Simulation summary

## NH3* dissociation to NH2* + H* at the (10-11) surface of ruthenium
harmonic transition-state theory on rev-vdW-DF2 results
remark: this method missed its lab check on barriers
log10 k_fwd (s⁻¹) at 200 °C: 4.3
log10 k_fwd (s⁻¹) at 300 °C: 5.6
log10 k_fwd (s⁻¹) at 400 °C: 6.5
log10(k_rev/s⁻¹) at 300 °C, per site at unit coverages: 1.7
log10 γ at 300 °C, γ = reaction probability per gas-surface collision: -0.1

## surface step MoF6* + Si* → MoF5* + SiF* on the (110) face of molybdenum
harmonic transition-state theory on r²SCAN+rVV10//rev-vdW-DF2 results
remark: the same calculation in rev-vdW-DF2 missed its lab check on barriers; an adsorbed state has a lower form, perhaps behind a barrier; only an estimate, as no saddle converged; further bonds break past the saddle
log10 of the forward reaction rate per site in s⁻¹ at unit coverages and 200 °C: 6.6
log10 of the forward reaction rate per site in s⁻¹ at unit coverages and 300 °C: 7.8
log10 of the forward reaction rate per site in s⁻¹ at unit coverages and 400 °C: 8.6

## the reaction cyclo[C(CHC)CHCHCHCH]* → CHCHCHC(CH)CHC* on Rh(111) precovered with 4.0 CO per nm², 1.01 nm² cell
harmonic transition-state theory on RPBE//rev-vdW-DF2 results
log10 k_fwd (s⁻¹) at 200 °C: 0.0
log10 k_fwd (s⁻¹) at 300 °C: 2.3
log10 k_fwd (s⁻¹) at 400 °C: 3.8
common logarithm of the rate constant of the back reaction in s⁻¹ at 300 °C: 8.9

## the reaction SiH2Cl* → SiH2* + Cl* on Si-terminated tetragonal MoSi2(112)
harmonic transition-state theory on RPBE//rev-vdW-DF2 results
remark: the saddle is mainly another motion than the bond's breaking
log10 k_fwd (s⁻¹) at 200 °C: 3.2
log10 k_fwd (s⁻¹) at 300 °C: 4.7
log10 k_fwd (s⁻¹) at 400 °C: 5.8
log10(k_rev/s⁻¹) at 300 °C, per site at unit coverages: 2.1

## H atom transfer from adsorbed CH3CHCHC to the Al-terminated RuAl(100) surface, leaving CH2CHCHC*
harmonic transition-state theory on optB88-vdW//rev-vdW-DF2 results
remark: the same calculation in rev-vdW-DF2 missed its lab check on barriers; the barrier may be too low, as DFT didn't follow the whole path
log10 k_fwd (s⁻¹) at 200 °C: 0.7
log10 k_fwd (s⁻¹) at 300 °C: 2.8
log10 k_fwd (s⁻¹) at 400 °C: 4.3
log10(k_rev/s⁻¹) at 300 °C, per site at unit coverages: 4.5

## CCHCHC(C)O(a) → CCHCHCO(a) + C(a) on the iridium (211) surface
harmonic transition-state theory on optB88-vdW//rev-vdW-DF2 results
remark: the same calculation in rev-vdW-DF2 missed its lab check on barriers; the barrier may be far too high, as the path may not begin at the reactant's lowest pose
log10 k_fwd (s⁻¹) at 200 °C: -0.6
log10 k_fwd (s⁻¹) at 300 °C: 2.0
log10 k_fwd (s⁻¹) at 400 °C: 3.8
log10(k_rev/s⁻¹) at 300 °C, per site at unit coverages: -1.1

## dissociation of adsorbed SiIN(CH3)2 into adsorbed N(CH3)2 and SiI on the Si-terminated C54 TiSi2(111) surface
harmonic transition-state theory on RPBE//rev-vdW-DF2 results
log10 k_fwd (s⁻¹) at 200 °C: 7.0
log10 k_fwd (s⁻¹) at 300 °C: 8.0
log10 k_fwd (s⁻¹) at 400 °C: 8.7

## surface step CCHCH(O)CH2CC* + O* → CCCH2CH(O)CC* + OH* on the (110) face of tungsten
harmonic transition-state theory on r²SCAN+rVV10//rev-vdW-DF2 results
remark: the same calculation in rev-vdW-DF2 missed its lab check on barriers
log10 of the forward reaction rate per site in s⁻¹ at unit coverages and 200 °C: -7.0
log10 of the forward reaction rate per site in s⁻¹ at unit coverages and 300 °C: -3.4
log10 of the forward reaction rate per site in s⁻¹ at unit coverages and 400 °C: -0.9
log10(k_rev/s⁻¹) at 300 °C, per site at unit coverages: 5.4

## reaction Ir(acac)(CO)2* → Ir(CO)2* + acac* on Al/Ir-terminated IrAl(110), acac: acetylacetonate
harmonic transition-state theory on optB88-vdW//rev-vdW-DF2 results
remark: the same calculation in rev-vdW-DF2 missed its lab check on barriers; DFT didn't follow the whole path
log10 k_fwd (s⁻¹) at 200 °C: 2.3
log10 k_fwd (s⁻¹) at 300 °C: 3.9
log10 k_fwd (s⁻¹) at 400 °C: 5.0
log10(k_rev/s⁻¹) at 300 °C, per site at unit coverages: -0.7
log10 γ at 300 °C, γ = reaction probability per gas-surface collision: 0.0

## the reaction Ti(NH)Br3* → TiBr3* + NH* on N/Ti-terminated TiN(100)
harmonic transition-state theory on r²SCAN+rVV10//rev-vdW-DF2 results
remark: the same calculation in rev-vdW-DF2 missed its lab check on barriers
log10 k_fwd (s⁻¹) at 200 °C: -15.6
log10 k_fwd (s⁻¹) at 300 °C: -10.5
log10 k_fwd (s⁻¹) at 400 °C: -6.9
log10(k_rev/s⁻¹) at 300 °C, per site at unit coverages: 5.5

## conversion of adsorbed Rh(CH3)(CO)2 and adsorbed hydrogen into adsorbed Rh(CO)2 and adsorbed CH4 on Al/Rh-terminated RhAl(110)
harmonic transition-state theory on rev-vdW-DF2 results
remark: this method missed its lab check on barriers
log10 of the forward reaction rate per site in s⁻¹ at unit coverages and 200 °C: 4.5
log10 of the forward reaction rate per site in s⁻¹ at unit coverages and 300 °C: 6.0
log10 of the forward reaction rate per site in s⁻¹ at unit coverages and 400 °C: 7.1
log10(k_rev/s⁻¹) at 300 °C, per site at unit coverages: -0.4

## CCN(a) → CN(a) + C(a), Al3Sc(111), Al/Sc termination
harmonic transition-state theory on rev-vdW-DF2 results
remark: this method missed its lab check on barriers
log10 k_fwd (s⁻¹) at 200 °C: -2.7
log10 k_fwd (s⁻¹) at 300 °C: 0.1
log10 k_fwd (s⁻¹) at 400 °C: 2.0

## the reaction HI* → H* + I* on Al-terminated Al3Ta(110)
harmonic transition-state theory on r²SCAN+rVV10//rev-vdW-DF2 results
remark: the same calculation in rev-vdW-DF2 missed its lab check on barriers; no saddle, as the path falls straight to the products
log10 k_fwd (s⁻¹) at 200 °C: 13.0
log10 k_fwd (s⁻¹) at 300 °C: 13.1
log10 k_fwd (s⁻¹) at 400 °C: 13.1
log10(k_rev/s⁻¹) at 300 °C, per site at unit coverages: 1.0
log10 γ at 300 °C, γ = reaction probability per gas-surface collision: 0.0

## the reaction Ni(CH2CHCH)* → Ni* + CH2CHCH* on Ni(111)
harmonic transition-state theory on optB88-vdW//rev-vdW-DF2 results
remark: the same calculation in rev-vdW-DF2 missed its lab check on barriers
log10 k_fwd (s⁻¹) at 200 °C: 9.2
log10 k_fwd (s⁻¹) at 300 °C: 9.7
log10 k_fwd (s⁻¹) at 400 °C: 10.1
log10(k_rev/s⁻¹) at 300 °C, per site at unit coverages: 11.1